Computed values

TlSrO2Cl [P21/m] was studied in DFT (r2SCAN), where its electron effective mass perpendicular to the ab plane equals 0.60 mₑ, its electron effective mass me* along the b direction equals 0.73 mₑ and its electron m* (∥ a) equals 0.81 mₑ.

Within r2SCAN+rVV10, triclinic C₁₈H₁₈BNO [P1̄] is found to have an effective electron mass at 18° to the [110] direction of 5.8 mₑ, an effective mass of electrons (27° from the normal to the a–c plane) of 6.8 mₑ and an effective electron mass at 9° to the [11̄1̄] direction of 13 mₑ.

Within r2SCAN+rVV10, monoclinic Pb₂ScInBr₈ [P2/m] is found to have an effective electron mass at 22° to the a* axis of 0.80 mₑ, an effective electron mass at 21° to the [101̄] direction of 0.85 mₑ and an electron effective mass me* along the b direction of 2.5 mₑ.

Within r2SCAN+rVV10, Be4(P2S6)3 [C2/m] is found to have an electron m* (∥ a) of 0.79 mₑ, an electron effective mass me* along the b direction of 1.2 mₑ and an electron effective mass perpendicular to the ab plane of 16 mₑ.

orthorhombic Ba₂PtF₆ [Cmce] was studied in DFT (r2SCAN), where its electron effective mass along [001] equals 11 mₑ and its electron effective mass me* along the b direction equals 11 mₑ.

Within r2SCAN+U, triclinic Bi₂MnInO₆ [P1] is found to have an effective electron mass at 13° to the [110] direction of 0.96 mₑ, an effective electron mass at 12° to the [11̄0] direction of 1.2 mₑ and an electron effective mass at 6° from the normal to the ab plane of 5.0 mₑ.

C6H6O3 [P-1] was studied in r2SCAN+rVV10, where its effective electron mass at 21° to the a* axis equals 1.6 mₑ, its effective mass of electrons at an angle of 17° to the crystallographic b axis equals 5.6 mₑ and its electron effective mass at 8° from the normal to the ab plane equals 22 mₑ.

orthorhombic C₆H₂Cl₄InN₂S₄ [Cmcm] was studied in r2SCAN+rVV10, where its electron effective mass along [001] equals 2.1 mₑ, its electron m* (∥ a) equals 2.4 mₑ and its electron effective mass me* along the b direction equals 11 mₑ.